Simulation summary

PbSnHgSe3 (space group P21/m)
functional: PBE0
calculated direct band gap: 1.651 eV